Computed values

[GGA-PBEsol] Cd3HgTl4Cl4 (I-42m), -1.2% biaxial strain in the (001) plane: calculated band gap = 0.00 eV
[rMS-RPBEl] InZnAg2 (R3m): calculated band gap = 0.00 eV
[CAM-B3LYP] AuBa2N (R-3m): calculated band gap = 3.83 eV
[HSE] Ga3YN4 (I-42m): calculated band gap = 2.96 eV